DFT results

Ag at the (11-24)[1-100] symmetric tilt grain boundary of hcp Ru, solute on the Ru site 1.8 Å away from the interface plane, boundary area of 0.65 nm² per solute atom / r²SCAN (remark: this method missed its lab check) / segregation energy relative to a substitutional site in bulk Ru (negative = favorable segregation) -0.54 eV